First-principles data

At the vdW-DF-C09 level, Sb substituting for Ti (site 2 of 2) in BaTiO3 [C2221] (1 in 6) (remark: doubtful: it includes the strain energy of another functional's geometry) shows a substitutional energy of 7.26 eV.